Calculated properties

r2SCAN meta-GGA predicts that Cu on Si's site at the Si core of the basal 90° Shockley partial in SiC (P63mc) (4H polytype, Burgers vector 1/3⟨1-100⟩, line along ⟨11-20⟩, glide plane (0001), core structure: glide set, with the double-period reconstruction, one defect per 12.3 Å of line) (remark: this method missed its lab check in Si; the clean core has a lower form, which was corrected for) has a binding energy to the dislocation (positive = attractive) at a Fermi level 0.48 eV above the VBM of 2.96 eV and a binding energy to the dislocation (positive = attractive) at a Fermi level 2.4 eV above the VBM of 1.65 eV. RPBE on PBEsol geometries predicts that interstitial C at the 1/2⟨111⟩ screw dislocation in W (Im-3m) (Burgers vector 1/2⟨111⟩, line along ⟨111⟩, one defect per 8.2 Å of line) (remark: the same calculation in r2SCAN missed its lab check) has a defect–dislocation binding energy, positive for attraction of 1.56 eV. HSE06 on r2SCAN geometries gives Pb dopant on the Si lattice site at the Shockley partial with 30° between its line and Burgers vector in Si (Fd-3m) (Burgers vector 1/6⟨112⟩, line along ⟨110⟩, glide plane (111), core structure: glide set, with its core atoms paired along the line, one defect per 15.4 Å of line) (remark: the same calculation in r2SCAN missed its lab check) a binding energy to the dislocation in charge state 0 (positive = attractive) of 0.41 eV. RPBE on PBEsol geometries gives Hf on Mo's site at the 1/2⟨111⟩ 71° mixed dislocation in Mo (Im-3m) (Burgers vector 1/2⟨111⟩, line along ⟨111⟩, glide plane (110), one defect per 8.1 Å of line) (remark: the same calculation in r2SCAN missed its lab check in other metals) a defect–dislocation binding energy, positive for attraction of 0.63 eV. HSE06 on r2SCAN geometries gives interstitial lithium at an a-type threading edge dislocation (TED) in GaN (P6_3mc) (Burgers vector 1/3⟨11-20⟩, line along [0001], glide plane (1-100), core structure: 5/7 ring, one defect per 10.4 Å of line) (remark: the same calculation in r2SCAN missed its lab check in Si) a binding energy to the dislocation (positive = attractive) at a Fermi level 1.6 eV above the VBM of 1.79 eV and a binding energy to the dislocation (positive = attractive) at a Fermi level 2.8 eV above the VBM of 3.33 eV. r2SCAN on PBEsol geometries predicts that substitutional Sc on the Ir site at the 1/2⟨110⟩ 60° dislocation in Ir (Fm-3m) (Burgers vector b = 1/2⟨110⟩, ξ = ⟨110⟩, glide on (111), linear defect density of 1 per 8.1 Å) (remark: this method missed its lab check in other metals) has a defect–dislocation binding energy, positive for attraction of 0.94 eV. GGA-PBEsol predicts that substitutional Ge on the Cu site at the 1/2⟨110⟩ 60° dislocation in Cu (Fm-3m) (Burgers vector b = 1/2⟨110⟩, ξ = ⟨110⟩, glide on (111), linear defect density of 1 per 7.6 Å) (remark: the same calculation in r2SCAN missed its lab check) has a defect–dislocation binding energy, positive for attraction of 0.16 eV. RPBE on PBEsol geometries gives the Rh vacancy at the 1/2⟨110⟩ edge dislocation in Rh (Fm-3m) (Burgers vector 1/2⟨110⟩, line along ⟨112⟩, glide plane (111), one defect per 9.3 Å of line) (remark: the same calculation in r2SCAN missed its lab check in other metals) a defect–dislocation binding energy, positive for attraction of 0.68 eV.